Computed values

Q: What does r²SCAN give for Ga₅Pt₂Gd (space group Immm, no. 71)?
A: The ρ is 10.37 g/cm3, the E_compound − E_competing phases is 69 meV per atom, the cohesive energy of the solid is 4.39 eV atom⁻¹ and the DOS at EF is 0.28 per eV per atom.

Task: estimate the r²SCAN+rVV10 result for MnNaC₄Sb (space group Cmcm, no. 63).
Answer: net magnetization 0.0 μ_B/atom

Q: What does HSE06 give for K2Li3In3O7 (space group P31m)?
A: The calculated band gap Eg is 3.5 eV.

Q: What does r²SCAN+U give for CoMgSm₂O₆ (space group P2₁/c, no. 14)?
A: The formation energy from the elements is -2.9 eV atom⁻¹.

Q: What does r²SCAN give for Pt₃Yb₅ (space group P6₃/mcm, no. 193)?
A: The ρ is 12.78 g/cm3, the E_compound − E_competing phases is 3 meV per atom, the cohesive energy of the solid is 4.46 eV atom⁻¹ and the DOS at EF is 1.00 per eV per atom.

Q: What does r²SCAN+rVV10 give for ZnLa₂Rb₂Te₅ (space group Cmcm, no. 63)?
A: The net magnetization is 0.0 μ_B/atom.

Task: estimate the r²SCAN result for Ta₂Mn₅O₁₂ (space group R-3, no. 148).
Answer: formation energy from the elements -2.4 eV atom⁻¹

Q: What does r²SCAN give for NbZrB₄ (space group P6/mmm, no. 191)?
A: The volume is 10 A^3/atom.